Computed values

K2PbSnGeSe4 (Cm) was studied in LDA (remark: doubtful: it includes the strain energy of another functional's geometry), where its enthalpy of mixing ΔH_mix from the C2/m end members K2PbSn2Se4 and K2PbGe2Se4 equals -3.253 meV per atom.